First-principles data

Within DFT-HSE06, the point defect Os(Al) in alpha-alumina (charge +2, spin 3/2, about C3 symmetry, nucleus: O with 3 Al at 1.90 to 2.07 Å and 1 Os at 1.91 Å, 1.91 Å from the atom with the most spin, mean of 3 alike) is found to have an atomic p spin population ρ_p (PAW sphere) of 0.119 electrons.
Within DFT-HSE06, Si(Hf)-Ta(Hf) in ordered Hf0.5Zr0.5O2 (Pc) (polar orthorhombic phase, Hf and Zr in alternate (001) planes, charge 0, spin 1/2, about C1 symmetry, nucleus: O with 1 Ta at 1.95 Å and 2 Zr at 2.03 to 2.11 Å, 1.95 Å from the atom with the most spin) (remark: this charge is never the stable one) is found to have an atomic p spin population ρ_p (PAW sphere) of -0.004 electrons.